Calculated properties

We ran r2SCAN+SOC on CaCu2Al3 in P6/mmm, hexagonal and found that its atomic volume is 16.9 Å3/atom.
When Cd2STe in R3m is calculated with PET-OMAD-S (machine-learned potential), the atomic volume is 29.2 Å3/atom.
When HfZr3Pd2 in P4mm is calculated with HISS, the atomic volume is 19.9 Å3/atom.
When Cd2HgSTe2 in P3m1, trigonal is calculated with PBEsol, the atomic volume is 31.0 Å3/atom.
When Mg3Sn3Zn2O8 in P4mm, tetragonal is calculated with PBEsol, the atomic volume is 12.5 Å3/atom.
When ZrNb3 in Fm-3m, cubic is calculated with r2SCAN, the atomic volume is 19.1 Å3/atom.
We ran HSE06 on B4P2BiSb in P-4m2, tetragonal and found that its atomic volume is 14.9 Å3/atom.
When Sc4HfAg in P4/mmm, tetragonal is calculated with r2SCAN+rVV10, the atomic volume is 22.7 Å3/atom.
When Si3Ge2Sn in Imm2 is calculated with HISS, the atomic volume is 22.8 Å3/atom.
When GaTaO4 in C2/m, monoclinic is calculated with MACE-MPA-0 (machine-learned potential), the atomic volume is 12.9 Å3/atom.
When HfCo5 in Cmmm, orthorhombic is calculated with PBEsol, the atomic volume is 11.7 Å3/atom.
When LaAg2Ga2 in I4/mmm, tetragonal is calculated with revTPSS, the atomic volume is 20.5 Å3/atom.
We ran HSE06 on ScNbFe4 in F-43m and found that its atomic volume is 14.9 Å3/atom.
We ran r2SCAN on InHgBi2Sb2 in Pm, monoclinic and found that its atomic volume is 30.8 Å3/atom.
We ran r2SCAN+D3(BJ) on 1T-HfSe2 in P-3m1 (-1% uniaxial strain along [11-20]) and found that its atomic volume is 24.9 Å3/atom.
We ran SOGGA on ZrCu2Ni2Ga in Imm2, orthorhombic and found that its atomic volume is 12.9 Å3/atom.
When CaRhN in P42/mmc, tetragonal is calculated with SCAN+rVV10, the atomic volume is 15.9 Å3/atom.
When ordered Ga0.25Al0.75Sb0.75As0.25 in Pmm2, orthorhombic is calculated with BEEF-vdW, the atomic volume is 28.8 Å3/atom.
When Sr3ZnGe3Si2 in P-62m is calculated with revTPSS, the atomic volume is 23.0 Å3/atom.
When Na3WO3F3 in R3, rhombohedral is calculated with HSE06, the atomic volume is 13.5 Å3/atom.
We ran SevenNet-0 (machine-learned potential) on ordered Sc3Si0.5Ge0.5C in Fm-3m, cubic (-1.6% biaxial strain in the (001) plane) and found that its atomic volume is 16.8 Å3/atom.
We ran MACE-MPA-0 (machine-learned potential) on MgSn2Zn4O7 in R3m, rhombohedral and found that its atomic volume is 14.0 Å3/atom.
When half-Heusler TiNiGe in F-43m, cubic is calculated with PBEsol, the atomic volume is 14.6 Å3/atom.
When Na2KAt3 in P-3m1, trigonal is calculated with PET-MAD-S 1.6 (machine-learned potential), the atomic volume is 41.5 Å3/atom.